DFT results

amorphous SiO2 with 1.4 free OH per nm², etch step (*O)3Si(OH) + HF(g) + NH3(g) → (*O)3SiF + H2O(g) + NH3(g) (HF replacing OH, with NH3 as the proton's relay), at the Si that starts bonded to O at 1.62, O at 1.63, O at 1.65 and O at 1.66 Å, whose 1.62 Å bond breaks, 1.45 nm² cell by RPBE//r²SCAN+rVV10 (remark: r2SCAN+rVV10 missed its lab check on barriers; a lower path may exist; one patch of a glass that a learned potential made; one site of one small amorphous model; the surface is metastable, as it has a lower form) -> activation barrier (from the adsorbed state) 0.73 eV, transition-state energy (relative to the separated reactants) -0.05 eV, reverse barrier (from an intermediate) 0.15 eV, overall barrier (largest rise from any state to a later one, desorption included) 0.73 eV